First-principles data

DFT-r2SCAN predicts that Be$_2$B$_2$O$_5$ (Ccc2, #37) has a magnetization M of 0.0 μ_B/atom.

DFT-PBEsol gives KCo$_2$Sb$_2$ (I4/mmm, #139) a magnetization M of 0.0 μ_B/atom.

r2SCAN+rVV10 gives Cs$_6$AuSbTe (P$\bar{6}$, #174) a magnetization M of 0.0 μ_B/atom.

DFT-r2SCAN predicts that Na$_2$TeO$_3$ (P$\bar{3}$, #147) has a magnetization M of 0.0 μ_B/atom.

DFT-r2SCAN predicts that Tl2SiF6 (Fm-3m) has a magnetization M of 0.0 μ_B/atom.

DFT-HSE06 gives PbInHfF$_7$ (Cm, #8) a magnetization M of 0.0 μ_B/atom.

DFT-PBE gives CsLiCl$_2$ (C2/c, #15) a magnetization M of 0.0 μ_B/atom.

DFT-r2SCAN predicts that RbNi(SeH)Se (P2$_1$/m, #11) has a magnetization M of 0.0 μ_B/atom.

r2SCAN+U gives K2Cr3SbO8 (C2/m) a magnetization M of 0.0 μ_B/atom.

DFT-PBE gives TaCo$_3$Si$_2$ (P6/mmm, #191) a magnetization M of 0.0 μ_B/atom.

DFT-HSE06 gives MgWO$_4$ (F$\bar{4}$3m, #216) a magnetization M of 0.0 μ_B/atom.

DFT-PBE gives NaBaBi (Pnma, #62) a magnetization M of 0.0 μ_B/atom.